Calculated properties

We ran DFT-HSE06 on BaMg2Ni3 in P4/mmm and found that its computed band gap is 0.00 eV. When TaNbW2Co8 in P3m1 is calculated with PET-OMat-S (machine-learned potential), the VRH shear modulus G is 98.98 GPa, the VRH Young's modulus is 258.6 GPa, the C11 is 387.3 GPa, the C12 is 148.8 GPa, the C13 is 141.5 GPa and the C33 is 363.8 GPa. We ran rev-vdW-DF2 on BiBr3 (bismuth bromide) in P21/c (uniaxial strain ∥ [010]: +0.5%) and found that its electron band mass is 0.60 m₀. When TaPt2 in Fd-3m is calculated with MACE-MPA-0 (machine-learned potential) (remark: without LO-TO splitting), the highest phonon wavenumber at q = 0 (without LO–TO splitting) is 243 cm-1. We ran DFT-HSE06 on SrLa2PbO6 in R-3 and found that its mass per unit volume is 6.672 g/cm³, its mean nearest-neighbour (NN) spacing is 2.244 Å, its lattice constant a is 6.193 Å, its unit cell dimension c is 15.03 Å and its mean distance between the strontium site and the 6 closest atoms is 2.488 Å. When Fe5Ni4Si3 in Imm2 is calculated with DFT-HSE06, the density of states within about 0.4 eV of the Fermi energy is 0.287 states/eV per atom, the spin polarization P close to the Fermi level is -12.71 % and the largest on-site spin moment is 3.325 μB. We ran DFT (LDA) on WMoRuCo in Pmm2 and found that its density of states within about 0.2 eV of the Fermi energy is 1.061 states/eV per atom and its ⟨v_F⟩ is 3.505 10⁵ m/s. We ran DFT-r2SCAN on Hf2ZrVN4 in Pmmm (at 6 GPa) and found that its total magnetic moment per atom is 0.27 μB per atom. We ran DFT-HSE06 on MoOs3 in Pmmn (under biaxial strain of +0.75% in the (100) plane) and found that its density of states within about 0.2 eV of the Fermi energy is 0.622 states/eV per atom, its strain energy is 3.892 meV/atom and its average in-plane stress (tensile positive) is 5.873 GPa. When Zn3InAlS6 in R3 is calculated with DFT-HSE06, the electron band mass is 0.25 m₀. We ran PBEsol0 on C5H5Br5 in P21/c (under 4 GPa pressure) and found that its computed minimum direct band gap is 5.374 eV. We ran PET-MAD-S 1.6 (machine-learned potential) on Ba3SiBr2 in Immm and found that its compression modulus is 23 GPa.